First-principles data

r²SCAN+rVV10 gives a free-standing (001) slab of monoclinic (P21/c) Hf0.5Zr0.5O2 with 6 cation layers (Hf and Zr alternating by plane, 2×1 in-plane cell, bare surfaces, substitutional In on Hf (2) and O vacancies (1) per 53 Å² cell, dopants in the middle of the film) (remark: not checked against measurements) a mean In ECoN of 5.35, a mean In–ligand bond length of 2.137 Å, an average net Bader charge per In atom of 1.96 e, a shortest In–In distance of 3.49 Å, a minimum distance between In and the oxygen vacancy of 2.04 Å and an average change in bond vectors far from the dopants of 0.15 Å.